DFT results

Formula & Symmetry & System & Method & Result \\
\hline
alpha-Ta2C & P-3m1 & - & AM05 & density of states within about 0.2 eV of the Fermi energy 0.235 states/eV per atom; mean carrier speed at the Fermi energy 4.473 10⁵ m/s; Voigt–Reuss–Hill shear modulus 152.1 GPa; isotropic Young's modulus in the Voigt–Reuss–Hill (VRH) scheme 386.1 GPa; elastic constant C11 508.8 GPa; elastic constant C12 173.8 GPa \\
Fe2InSi & P4/mmm & ferromagnetic configuration & DFT-LDA & theoretical energy gap 0.00 eV \\